Calculated properties

## amorphous InGaZnO4, O atom (bonded to 2 In and 1 Ga; 3.11 Å from the defect) at an O vacancy (charge 0; the missing O was bonded to 3 In and 1 Zn; nearest metals Zn at 1.6 Å, In at 2.0 Å, In at 2.3 Å, In at 2.5 Å and Zn at 3.0 Å)
LAK on r²SCAN geometries results
remark: such values missed their lab check; a learned potential made the glass
¹⁷O quadrupole coupling constant (C_Q): 4.10 MHz